Simulation summary

Task: estimate the DFT (r2SCAN) result for A15 Mo3Sn(110) surface (Pm-3n) (terminated by a half layer of Sn, with Mo beneath).
Answer: shift of the outer Sn atoms toward the vacuum, relative to the slab midplane 0.08 Å